Calculated properties

the gas-phase protolysis Ru(CH3)Cp(CO)2 + HCl → Ru(CH3)Cl(CO)2 + CpH was studied in ωB97X-D3(BJ), where its r_Ru–Cl (new bond in product 1) equals 2.27 Å, its Mayer bond index for the Ru-Cl bond formed in the first product equals 0.85, its Hirshfeld charge q(Ru) in the first product equals 0.41 e, its distance between the newly bonded H and C atoms in the second product equals 1.11 Å and its Mayer's bond order for the new hydrogen-carbon bond in the second-listed product equals 0.92.